Computed values

formula & symmetry & theory & V/N [Å^3/atom] \\
\hline
CoCuAl2 & P4/mmm, tetragonal & PBE & 12.4 \\
Ga2AlAs3 & Imm2, orthorhombic & GFN1-xTB (tight binding) & 23.2 \\
WMo2NbSe8 & P-6m2, hexagonal & PBE+D3(BJ) & 20.1 \\
Sr2SnTiO6 & I4/m, tetragonal & PBE & 13.1 \\